compound  space group  case  functional  remark  surface energy γ [J/m^2]
TiGeSi(100) slab  No. 43  t_film = 3.7 Å  PW91  doubtful: it includes the strain energy of another functional's geometry  1.5